Calculated properties

| compound | symmetry | system | functional | remark | result |
|---|---|---|---|---|---|
| hydroxylated α-phase Al2O3(0001) at 15.3 bridging OH per nm² | - | reaction O-H* + (O)2Ta(NtBu)(NEt2)* → (O)3Ta(NtBu)* + HNEt2 (later ligand exchange; following O-H* + Ta(NtBu)(NEt2)3 → O-Ta(NtBu)(NEt2)2* + HNEt2 and then O-H* + O-Ta(NtBu)(NEt2)2* → (O)2Ta(NtBu)(NEt2)* + HNEt2; the grafted Ta is bonded to two O and one OH of the surface), 1.37 nm² cell | r2SCAN+rVV10 | charges from the smooth valence density | Bader charge of the reacting O atom at the transition state -1.49 e; Bader charge of the reacting H atom at the transition state 0.57 e; Bader charge of the reacting Ta atom at the transition state 2.67 e; Bader charge of the reacting N atom at the transition state -1.26 e |
| Si | Fd-3m | Zr_Si at the extrinsic Frank partial, Burgers vector 1/3⟨111⟩, line along ⟨110⟩, fault plane (111), core structure: 5/7 ring, with every atom fourfold, one defect per 15.4 Å of line | HSE06 on r2SCAN geometries | not checked against measurements | most stable charge state (at the core, Fermi level at mid-gap) 0.00 e; most stable charge state (in the bulk, Fermi level at mid-gap) 0.00 e; transition level above the bulk valence band (+1/0, at the core) 0.25 eV |
| niobium carbide NbC | Fm-3m | Si diffusion by exchange with a vacancy, on Nb's site, paired with a vacancy of Nb | optB86b-vdW on r2SCAN geometries | the same calculation in r2SCAN missed its lab check | activation energy of diffusion at a fixed vacancy concentration 3.94 eV |
| ordered In0.25Al0.75P | P-43m | B-on-Al substitution, an ordered alloy, with the pure elements as reservoirs | r2SCAN with HSE06 band edges | not checked against measurements | formation energy with Fermi level in mid gap 2.17 eV; most stable charge with Fermi level in mid gap 0.00 e |
| diamond (Fd-3m) with Te on 1.56% of the C sites (2.8×10²¹ cm⁻³) | - | periodic array of neutral dopants, at the undoped r2SCAN lattice, site symmetry 3m, no spin-orbit coupling | HSE06 on r2SCAN geometries | not checked against measurements; another form is close in energy, and other methods may prefer it | mean energy of the Te d level in the conduction band (above the valence band edge) 5.77 eV; bottom of the Te d level in the conduction band (above the valence band edge) 5.61 eV; top of the Te d level in the conduction band (above the valence band edge) 5.96 eV; filling of the Te d level in the conduction band 0.0 %; share on Te of the Te d level in the conduction band 30 % |
| C | Fd-3m | Mn on C's site, charge +1, spin 1, about C3v symmetry, nucleus: C with 4 C at 1.51 to 1.55 Å, 2.56 Å from the atom with the most spin, mean of 12 alike | DD-PBE0 on HSE06 geometries | - | isotropic ¹³C hyperfine coupling a 10.7 MHz; axial ¹³C hyperfine coupling b (A∥ = a + 2b) 1.72 MHz; net spin on the atom (in its Voronoi cell) 0.014 electrons |
| freestanding (010)-oriented Hf0.5Zr0.5O2 thin film 6 cation layers thick, cut from the ferroelectric orthorhombic Pca2_1 phase | - | polar axis c, Hf and Zr in alternate planes, with 2 H2O taken up on each face per 27 Å² cell | LDA on r2SCAN+rVV10 geometries | the same calculation in r2SCAN+rVV10 missed its lab check | surface energy (mean of both faces, relative to the crystal and free H2O at 0 K) -0.48 J/m2 |
| 2H-MoTe2 (P63/mmc) with N on 6.25% of the Te sites (1.6×10²¹ cm⁻³) | - | bulk layered crystal, periodic array of neutral dopants, at the undoped r2SCAN+rVV10 lattice, no spin-orbit coupling | TASK on r2SCAN+rVV10 geometries | not checked against measurements | calculated change in the band gap on doping (between the host-like band edges) 0.465 eV |
| elementary reaction Co(acac)3(ads) → Co(acac)2(ads) + acac(ads) on the Co(0001) surface | - | acac: acetylacetonate | harmonic transition-state theory on optB88-vdW//rev-vdW-DF2 | the same calculation in rev-vdW-DF2 missed its lab check on barriers; close to its periodic image, so may depend on the cell's size; it probably has a faster way to split; no saddle, and the path may rise further | log10 of the forward rate constant in s⁻¹ (200 °C) 10.0; log10 of the forward rate constant in s⁻¹ (300 °C) 10.5; log10 of the forward rate constant in s⁻¹ (400 °C) 10.8; log10 of the backward rate constant in s⁻¹ (300 °C, per site at unit coverages) 8.1; log10 of the reaction probability per collision from the gas (300 °C) 0.0 |
| W(110), with half a layer of O in threefold hollows (2×1) | - | surface W atom (bonded to O and 10 W, and to C of the adsorbate; 1.1 Å below the adsorbate-free surface's top heavy atom) beside the adsorbed product of the step ZnEt2 → ZnEt* + Et*, coverage 0.88 per nm² | PBEsol ΔSCF on r2SCAN+rVV10 geometries | its lab check passed, but had no case like this; the product may have lower forms | core-level W 4f7/2 binding energy (from the Fermi level, calibrated to one measured line) 31.56 eV; core-level W 4f7/2 binding-energy shift (relative to the substrate's own line) 0.17 eV |
| Ga-site-doped GaN (P63mc, [Zr]/([Zr]+[Ga]) = 6.25%, N_Zr = 2.7×10²¹ cm⁻³) | - | periodic array of neutral dopants, at the undoped r2SCAN lattice, no spin-orbit coupling | TASK on r2SCAN geometries | the same calculation in HSE06 missed its lab check; the mass is rough, as the band is strongly mixed; dopant states pin the Fermi level, so the carrier count is an estimate | optical effective mass of the electrons 0.509 m_e; unscreened plasma energy 2.08 eV |
| freestanding (001)-oriented ZrO2 thin film 6 cation layers thick, cut from the ferroelectric orthorhombic Pca2_1 phase | - | polar axis c, 1×2 cell, with 2 × (OH⁻ added on the positive face and H⁺ added on the negative face), doped with 1 La for Zr and 1 interstitial H per 53 Å² cell, dopants in the outermost cation layer at the polarization's negative face | one-shot HSE06 on r2SCAN+rVV10 orbitals and geometries | the same calculation in r2SCAN+rVV10 missed its lab check; includes a rearrangement of a face with the dopants in the middle | segregation energy from the film's middle (negative if favorable) -1.939 eV per La |